Simulation summary

[HSE12s] FePt4Pd, (101) film, about 11 Å thick, with Ni for the outermost Pt: density of states within about 0.2 eV of the Fermi level = 0.374 states/eV per atom, spin polarisation near the Fermi level = -30.95 %, largest spin moment on one atom = 3.726 μB
[PET-OMAD-S (machine-learned potential)] Sr2LaRh in R3m: bulk modulus = 15 GPa